Simulation summary

## ZnLiFrS2 (I-4m2, tetragonal)
DFT-r2SCAN results
mean Bader basin volume (Fr): 38.5 Å³
mean Bader basin volume (Li): 3.3 Å³
mean Bader basin volume (Zn): 13.8 Å³
mean Bader basin volume (S): 31.9 Å³

## ScBr4 (C2/m, monoclinic)
r2SCAN+rVV10 results
mean Bader basin volume (Sc): 10.2 Å³
mean Bader basin volume (Br): 37.1 Å³